First-principles data

Crystal  System  Functional  Remark  Quadrupole coupling C_Q of ⁶⁷Zn [MHz]
InGaZnO₄ (amorphous)  Zn atom (bonded to 4 O at 1.93 to 2.15 Å), defect-free, quenched sample 2  r2SCAN with semicore states  such values missed their lab check; a learned potential made the glass; the sign means little, as η is near 1  -25.0